Simulation summary

trigonal AlAsIn2Sb2 (P3m1), -0.8% biaxial strain in the (0001) plane by GGA-PBE (remark: doubtful) -> density of states within about 0.2 eV of the Fermi level 0.051 states/eV per atom
rhombohedral NiPdSi4 (R-3m), at 2.5 GPa by LAK -> density of states within about 0.2 eV of the Fermi level 0.306 states/eV per atom
tetragonal Cu2Te (I41/amd) by GGA-PBE (remark: doubtful) -> density of states within about 0.2 eV of the Fermi level 0.043 states/eV per atom
cubic AuCdCuLa (F-43m), at 2 GPa by GGA-PBE -> density of states within about 0.2 eV of the Fermi level 0.870 states/eV per atom, mean Fermi velocity 4.574 10⁵ m/s
Mg2AuGe (F-43m) by PBE+D3 -> density of states within about 0.2 eV of the Fermi level 0.504 states/eV per atom, mean Fermi velocity 8.165 10⁵ m/s
cubic Al2Cu (Fm-3m), at 20 GPa by PW91 -> density of states within about 0.2 eV of the Fermi level 0.261 states/eV per atom, mean Fermi velocity 11.64 10⁵ m/s
orthorhombic Cu2InN (Cmcm) by GGA-PBE -> density of states within about 0.2 eV of the Fermi level 0.268 states/eV per atom
tetragonal BN2Sc (P4/mmm) by GGA-PBEsol (remark: doubtful) -> density of states within about 0.2 eV of the Fermi level 0.155 states/eV per atom
HfSnTe8Zr2, sheet, +1.6% biaxial strain in its plane by LDA -> density of states within about 0.2 eV of the Fermi level 0.345 states/eV per atom
delta-NNb by r2SCAN+SOC -> density of states within about 0.2 eV of the Fermi level 0.476 states/eV per atom
monoclinic CoRuSi2 (P21) by GGA-PBE (remark: doubtful: the average over energy may be far from the value at the Fermi level itself, and can even change the other way) -> density of states within about 0.2 eV of the Fermi level 0.465 states/eV per atom, spin polarisation near the Fermi level -15.36 %
TiNb3Al2C2 (P3m1), +2.4% biaxial strain in the (0001) plane by r²SCAN -> density of states within about 0.2 eV of the Fermi level 0.426 states/eV per atom